formula & case & functional & remark & result \\
\hline
single Ru-for-Ti substitution 1.3 Å deep in the Si-terminated C49-TiSi$_2$(021) slab & axes a < c < b & rev-vdW-DF2 & this method missed its lab check on pure metals; the real surface would probably be partly covered by its own adatoms & substitution energy E$_{sub}$ (Ru on the Ti site, elemental solid reference states) 1.13 eV; energy change on moving the impurity to this site from an equivalent site 4.5 Å below the surface -0.66 eV \\
Zr in place of one Ti atom 1.3 Å below the Al-terminated Al3Ti(110) surface & - & rev-vdW-DF2 & this method missed its lab check on pure metals & substitution energy E$_{sub}$ (Zr on the Ti site, elemental solid reference states) -0.15 eV; energy change on moving the impurity to this site from an equivalent site 4.0 Å below the surface -0.03 eV \\
Sb substituting for one Mo atom at a depth of 3.0 Å in Mo(100) & - & RPBE on rescaled rev-vdW-DF2 geometries & the same calculation in rev-vdW-DF2 missed its lab check on pure metals & formation energy of substitutional Sb at the Mo site relative to SbH$_3$(g) − 3/2 H$_2$(g) and Mo(s) -0.27 eV; energy change on moving the impurity to this site from an equivalent site 4.6 Å below the surface -0.47 eV \\
Ti_Si in ZrSi$_2$(021) (Si termination, depth 0.4 Å) & axes c < a < b, Ti relaxes off the site & rev-vdW-DF2 & this method missed its lab check on pure metals & substitution energy E$_{sub}$ (Ti on the Si site, elemental solid reference states) 1.49 eV; energy change on moving the impurity to this site from an equivalent site 5.3 Å below the surface -0.39 eV \\
one silver atom incorporated on the titanium sublattice of Ti$_5$Si$_3$ at 1.1 Å below the Si/Ti-terminated (0001) face & - & RPBE on rescaled rev-vdW-DF2 geometries & the same calculation in rev-vdW-DF2 missed its lab check on pure metals & substitution energy E$_{sub}$ (Ag on the Ti site, elemental solid reference states) 2.15 eV; energy change on moving the impurity to this site from an equivalent site 3.8 Å below the surface -0.03 eV \\
Re substituted at the Ru position in non-crystalline Ru$_{46}$W$_{28}$N$_{26}$ & mean over sites & r²SCAN & not checked against measurements; a learned potential made the glass; only 2 sites gave a value & E$_{sub}$ with μ_Re and μ_Ru set to the bulk elements -0.20 eV \\
Ir_Al defect in the topmost plane of the Al-terminated (110) surface of Al$_3$Ta & - & rev-vdW-DF2 & this method missed its lab check on pure metals & substitution energy E$_{sub}$ (Ir on the Al site, elemental solid reference states) 0.20 eV; energy change on moving the impurity to this site from an equivalent site 5.3 Å below the surface 0.36 eV \\
Cu(110) with one top-layer Cu atom replaced by Nb & - & r2SCAN+rVV10 on rescaled rev-vdW-DF2 geometries & the same calculation in rev-vdW-DF2 missed its lab check on pure metals & substitution energy E$_{sub}$ (Nb on the Cu site, elemental solid reference states) 1.88 eV; energy change on moving the impurity to this site from an equivalent site 3.7 Å below the surface 0.57 eV \\